First-principles data

1. Mg3Cu2As2Te (P4/mmm), neutral Mg vacancy (6-fold site), 32-atom cell: PBEsol electronic DOS in a window of about ±0.4 eV centered on the Fermi energy 0.375 states/eV per atom